First-principles data

1. Ba2LuScAu2Te6 in C2/m: GGA-PBEsol K0 43 GPa
2. ordered In0.2Al0.8Sb in I-4m2: PET-MAD-S 1.6 (machine-learned potential) K0 49 GPa
3. Ca4SnGeTe6 in C2/m: LDA K0 47 GPa
4. Ni5PtAl2 in I4/mmm: r²SCAN K0 208 GPa
5. Zr7TaC4N4 in Pm: MACE-MPA-0 (machine-learned potential) K0 237 GPa
6. Sc4Sb3S in Cmmm: GGA-PBEsol K0 78 GPa
7. Ag2Ga2Te3Se in Fmm2: PET-MAD-S 1.6 (machine-learned potential) K0 47 GPa
8. ZrPtNi4 in F-43m: GGA-PBEsol K0 227 GPa
9. CaMgY2 in P4/mmm: GGA-PBEsol K0 33 GPa
10. Y2Ni2O5 in P42/m: GGA-PBEsol K0 173 GPa
11. SrTe3 in P-421m: GGA-PBEsol K0 36 GPa
12. Sr2Ag2ZrS5 in C2/m: SevenNet-0+D3(BJ) (machine-learned potential) K0 64 GPa
13. Ca2CuSb in I4/mmm: optB88-vdW K0 45 GPa
14. Ag2HgSiOTe2Se in Cm: SevenNet-0 (machine-learned potential) K0 26 GPa
15. NaYTl2Cl6 in R-3: PET-OMat-S (machine-learned potential) K0 16 GPa
16. Mg3PdIn in C2/m: SevenNet-l3i5 (machine-learned potential) K0 44 GPa
17. Ti12Ir2CuNi in Fm-3: MACE-MPA-0 (machine-learned potential) K0 153 GPa
18. Sc5PtNi4 in P4/mmm: MACE-MPA-0 (machine-learned potential) K0 113 GPa
19. Sn2Si7C in R3m: PET-OMAD-S (machine-learned potential) K0 84 GPa
20. arsenic (As) in P21/c: rVV10 K0 31 GPa; vs expt.: As (R-3m): bulk modulus = 63.1 GPa (298 K)
21. BeZnCuGaSe4 in I-4: GGA-PBEsol K0 72 GPa
22. TaNb5W2 in I4/mmm: GGA-PBEsol K0 214 GPa
23. ordered CoGa0.2Al0.8 in P4/mmm: r²SCAN K0 200 GPa
24. RuPt7Al8 in Pm-3m: PET-OMat-S (machine-learned potential) K0 187 GPa
25. Rb3K2CuAs2 in R-3m: HISS K0 18 GPa
26. Ni4CuAuAl10 in C2: EAM (force field) K0 98 GPa
27. Ca8BiAs3O2 in Amm2: SevenNet-l3i5+D3(BJ) (machine-learned potential) K0 56 GPa
28. AgSnCl3 in R-3: GGA-PBEsol K0 30 GPa
29. Au5Ag4Zn in P4/mmm: SevenNet-0 (machine-learned potential) K0 106 GPa
30. MgZrSb2 in P-3m1: PET-OMat-S (machine-learned potential) K0 60 GPa
31. Rb2BaCd2Se2S2 in Cm: PET-MAD-S 1.6 (machine-learned potential) K0 18 GPa
32. Mn3Ni in I4/mmm: MEAM (force field) K0 145 GPa